formula & symmetry & case & theory & remark & result \\
\hline
TiCo$_2$Al & #44 & - & DFT-PBEsol & - & lowest zone-centre optic mode frequency (negative when imaginary) 169.7 cm-1 \\
MgYLuNi$_9$ & #160 & - & optB88-vdW & - & density of electronic states g(E) within roughly 0.4 eV on either side of the Fermi level 1.018 states/eV per atom; DOS spin polarization near E$_F$ -13.09 %; maximum local spin moment 0.181 Bohr magnetons \\
Ti4CoAg & P4/mmm & neutral Ti vacancy (13-fold site), 24-atom cell, from the pure elements & DFT-PBEsol & - & formation energy 3.49 eV \\
Y$_2$Nb$_{16}$C$_9$ & #160 & two widely spaced dopants & DFT-PBEsol & - & density of electronic states g(E) within roughly 0.4 eV on either side of the Fermi level 0.626 states/eV per atom; pair binding energy (negative = bound) -0.136 eV \\
Hf$_2$TiTe$_6$ & #148 & neutral Te$_\text{Ti}$, 36 atoms per supercell & HSE06+D3(BJ) & - & density of electronic states g(E) within roughly 0.4 eV on either side of the Fermi level 0.209 states/eV per atom \\
CoAg2Cu3 & P-3m1 & - & hybrid DFT (HSE06) & doubtful: it includes the strain energy of another functional's geometry & formation energy from the elements 0.14 eV per atom \\
MnNiSe$_3$ & #148 & (10-11)-oriented surface, 10.1 Å thick film & DFT-PBEsol & - & work function 5.19 eV \\
FeCo$_8$ & #139 & (100)-oriented surface, 7.4 Å thick film & PET-OMat-S (machine-learned potential) & - & γ$_{surf}$ 2.55 J m⁻² \\